DFT results

compound; method; remark; result
Cl on O's site in amorphous Ga-Zn oxide (Ga:Zn = 1:2); DFT-HSE06; "a learned potential made the glass; not checked against measurements"; "σ(ΔE_rxn) over sites for filling V_O from ½Cl2 (q = 0 → +1, EF = EC) 0.14 eV; σ(ΔE_rxn) over sites for filling V_O from ½Cl2 (q = +2 → +1, EF = EC) 0.38 eV"
N on O's site in amorphous In-Ga-Zn oxide (In:Ga:Zn = 4:1:1); DFT-r2SCAN; "a learned potential made the glass; not checked against measurements, and a related check on crystals missed; the sites that gave a value needn't be typical"; σ(ΔE_rxn) over sites for filling V_O from ½N2 (q = +2 → -1, EF = EC) 0.69 eV